First-principles data

Formula, Symmetry, Theory, Remark, Result
orthorhombic SrYCuSi3, Fmmm, r2SCAN meta-GGA, "metallic, and in good metals electrons carry most of the heat", "bulk/shear modulus ratio 1.35; longitudinal sound velocity 6.15 km/s; transverse acoustic velocity 3.76 km/s; Debye velocity 4.15 km/s; Debye temp. 452 K; κph,min 1.0 W m-1 K-1"
monoclinic AgCuRe2O8, C2/m, r2SCAN+rVV10 shifted to the HSE06 gap, -, calculated E_onset − Eg 0.11 eV; photon energy hν at the 10 per micron onset of direct absorption 2.29 eV; direct optical absorption coefficient α at λ = 589 nm 0.00 per μm; ideal PCE at 0.5 μm absorber thickness (direct transitions only) 16.5 %
trigonal TlGaZrCl6, P-31c, r2SCAN+rVV10, -, Cl NQCC (absolute value) 9.63 MHz; highest pure quadrupole resonance frequency of chlorine 5.49 MHz
trigonal InGeTaO6, P-31c, HSE06 hybrid DFT, -, calculated min. direct gap 4.81 eV; bandgap calculated with spin–orbit coupling (SOC) 4.76 eV; calculated smallest direct gap including spin–orbit coupling (SOC) 4.81 eV